rev-vdW-DF2 run on subsurface sulfur occupying an interstitial position in Si-terminated IrSi(011), axes b < a < c, 1.3 S atoms/nm², most stable site up to 2.15 Å deep (remark: metastable, as a structure with a displaced host atom lies over 1 eV lower) finished: S z-coordinate relative to the top atoms of the clean slab (positive towards vacuum) = -2.31 Å, shortest S–Si distance = 2.09 Å, shortest S–Ir distance = 2.22 Å, net Bader charge of S = -0.66 e
rev-vdW-DF2 run on S in place of one Si atom 2.1 Å below the Sc-terminated ScSi(010) surface, axes c < a < b (remark: run without spin, though it may be magnetic) finished: S z-coordinate relative to the top atoms of the clean slab (positive towards vacuum) = -2.43 Å, S off-centering distance = 0.36 Å, shortest S–Sc distance = 2.48 Å, shortest S–Si distance = 2.99 Å, net Bader charge of S = -1.45 e, largest shift in a host atom's position = 0.27 Å
rev-vdW-DF2 run on S at a subsurface interstitial site of the Si-terminated C49-TiSi2(021) surface, axes a < c < b, 1.2 S atoms/nm², most stable site 2.37 to 4.73 Å deep (remark: the real surface would probably be partly covered by its own adatoms; metastable, as a structure with a displaced host atom lies over 1 eV lower) finished: S z-coordinate relative to the top atoms of the clean slab (positive towards vacuum) = -5.37 Å, shortest S–Si distance = 2.08 Å, shortest S–Ti distance = 2.25 Å, net Bader charge of S = -1.40 e